{"formula": "orthorhombic TiMoGe", "sg": "Pnma, orthorhombic", "case": "at 2.5 GPa", "xc": "DFT-r2SCAN", "volume per atom [Å³/atom]": 15.6}